| Crystal | Case | Functional | Remark | pre-reaction adsorption energy (negative = energetically favorable) [eV] | E_rxn (non-interacting reactants to non-interacting products) [eV] | Reaction energy ΔE_r before product desorption, referenced to the separated reactants [eV] |
|---|---|---|---|---|---|---|
| tetragonal α-cristobalite SiO2(101), 2.4 OSiMe3 nm⁻² plus 2.4 OH nm⁻² | reaction O-H* + AlMe3 → O-AlMe2* + CH4 (first ligand exchange), 1.63 nm² surface cell | r2SCAN+rVV10 | not checked against measurements | -1.00 | -2.19 | -2.02 |